VSe2 (space group R3m) (at 4 GPa) was studied in r2SCAN+D3(BJ), where its density of states within about 0.2 eV of the Fermi level equals 0.248 states/eV per atom, its mean Fermi velocity equals 1.878 10⁵ m/s, its spin polarisation near the Fermi level equals -58.05 % and its largest spin moment on one atom equals 1.027 μB.
Al1 As1 In2 P2 (space group P-3m1) was studied in HSE, where its formation energy equals -0.13 eV per atom.
Within r2SCAN+SOC, Al1 Cu4 In1 Sc6 (space group I4/mmm) is found to have a volume of 18.3 Å³ per atom.
Within BEEF-vdW, Al1 Cu1 Rh1 Ti1 (space group F-43m) is found to have a lowest optical phonon at the zone centre (negative if imaginary) of 117.2 cm⁻¹.
Al1 Cu2 Mg8 Zn1 (space group P422) (-0.5% axial strain in the [001] direction) was studied in r²SCAN, where its volume equals 18.8 Å³ per atom.
Cu1 S2 Y1 (space group P2/m) was studied in r²SCAN, where its lowest optical phonon at the zone centre (negative if imaginary) equals 84.54 cm⁻¹, its mean electronic relative permittivity equals 7.492 and its long-wavelength refractive index (mean over directions) equals 2.737.
O9 Pb3 Sc4 (space group R-3) was studied in MACE-MPA-0 (machine-learned potential), where its volume equals 14.2 Å³ per atom.
Ag2 B1 Ga1 Se1 Te3 (space group P1) was studied in HSE (remark: doubtful: it includes the strain energy of another functional's geometry), where its energy of mixing from Ag2GaBSe4 and Ag2GaBTe4 in the I-4 structure equals 8.612 meV/atom.
Within DFT-LDA, K1 Na2 P1 (space group Fm-3m) is found to have a bulk modulus of 29 GPa.
Mg1 O4 Sr1 (space group C2) was studied in MACE-MPA-0 (machine-learned potential), where its lowest optical phonon at the zone centre (negative if imaginary) equals 128.3 cm⁻¹.
Bi1 Ga1 In3 P3 (space group Cm) was studied in GGA-PBEsol, where its shear modulus (Hill average) equals 25.31 GPa, its Young's modulus (Hill average) equals 66.18 GPa, its Poisson's ratio (Hill average) equals 0.307, its longitudinal speed of sound in a polycrystal equals 4.035 km/s, its transverse speed of sound in a polycrystal equals 2.128 km/s and its elastic Debye temperature equals 237.3 K.
Ag2 Au3 Cd3 (space group C2/m) was studied in HSE, where its volume equals 18.6 Å³ per atom.
Within GGA-PBEsol, MgPd2Cu (space group Fm-3m) is found to have a volume of 14.0 Å³ per atom.
Within GGA-PBEsol, Ag1 P2 Se2 Tl3 (space group P-4m2) is found to have an elastic constant C44 of 23.81 GPa, a Poisson's ratio (Hill average) of 0.350, a longitudinal speed of sound in a polycrystal of 3.260 km/s, a transverse speed of sound in a polycrystal of 1.565 km/s and an elastic Debye temperature of 173.0 K.
Within r2SCAN+D3(BJ)-ATM+SOC, Ca1 Ge1 Rh3 Si1 (space group P-6m2) is found to have a formation energy of -0.87 eV per atom.
Si3 Ti2 (space group P63/mmc) was studied in GGA-PBEsol, where its bulk modulus equals 120 GPa.
Within r²SCAN, tetragonal YNbO4 (-1.5% axial strain in the [001] direction) is found to have a static dielectric constant of 19.2.
Al1 Mo1 N1 Si1 (space group P63mc) was studied in r²SCAN, where its volume equals 12.0 Å³ per atom.
Within GGA-PBEsol, Ba2H3Br (space group P-3m1) (+1.5% shear strain between [11-20] and [1-100]) is found to have a static dielectric constant of 10.9.
Au3VSSe3 (space group R3m) was studied in PET-OMAD-S+D3(BJ) (machine-learned potential) (remark: without LO-TO splitting), where its highest zone-center phonon frequency equals 364 cm⁻¹.
Within DFT-LDA, Ca4H5F3 (space group P-43m) is found to have a bulk modulus of 67 GPa.
Within r²SCAN, Mg1 O2 Zn1 (space group Cmmm) (+1.5% equibiaxial strain in (001)) is found to have an energy relative to the unstrained cell of 2.436 meV/atom and a mean in-plane stress, positive in tension of 2.222 GPa.
Within r²SCAN, Ni3InSn2 (space group Cmmm) is found to have a density of states within about 0.4 eV of the Fermi level of 0.396 states/eV per atom.
Within GGA-PBEsol, Mg1 Se3 Te1 Zn3 (space group Pmm2) is found to have a hole mass (harmonic mean over directions) of 0.271 m_e, a shear modulus (Hill average) of 22.91 GPa, a Young's modulus (Hill average) of 60.47 GPa, a Poisson's ratio (Hill average) of 0.320 and a longitudinal speed of sound in a polycrystal of 4.191 km/s.